DFT results

* diethylzinc on clean Co(0001), adsorbed as the whole molecule, 0.68 per square nanometre: r2SCAN+rVV10 (remark: at best metastable, as a reacted form is lower in r2SCAN+rVV10) minimum Zn-Co distance between adsorbate Zn and surface Co 2.48 Å, minimum C-Co distance between adsorbate C and surface Co 2.06 Å, maximum adsorption-induced Zn–C bond length change 0.271 Å, maximum adsorption-induced C–H bond length change 0.034 Å, largest Δd(C-C) on adsorption -0.012 Å